Computed values

1. PbZrO₃ (lead zirconium oxide) in Amm2, -1.6% biaxial strain in the (010) plane: HSE06@PBE theoretical band gap 3.68 eV